Calculated properties

Q: What does TASK give for a V_O complex with 2 N replacing 2 neighboring O, near the a-Al$_2$O$_3$/a-InGaZn$_4$O$_7$ interface (0.1 Å from interface 1 on the amorphous Al$_2$O$_3$ side) (remark: one site in one model; the glass itself may hold the carrier; involves a charge at which two N have bonded as N2 or its anion; the defect moves or rebonds away from this site; includes a wider rearrangement of the stack; the same calculation in HSE06 missed its lab check)?
A: The thermodynamic transition level ε(+6/+5) relative to the valence band maximum of amorphous InGaZn$_4$O$_7$ is 0.29 eV, the thermodynamic transition level ε(+5/+4) relative to the valence band maximum of amorphous InGaZn$_4$O$_7$ is 0.74 eV and the thermodynamic transition level ε(+5/+3) relative to the valence band maximum of amorphous InGaZn$_4$O$_7$ is 0.67 eV.

Task: estimate the HISS result for C_Hf near the a-HfO$_2$/a-InGaZn$_4$O$_7$ interface (5-coordinated site (all O) in amorphous HfO$_2$, 1.2 Å away from interface 1) (remark: one site in one model; a metastable level in HSE06; includes a wider rearrangement of the stack; involves a charge at which the stack's own anions bond to each other; the same calculation in HSE06 missed its lab check).
Answer: thermodynamic transition level ε(+2/+1) relative to the valence band maximum of amorphous InGaZn$_4$O$_7$ 2.75 eV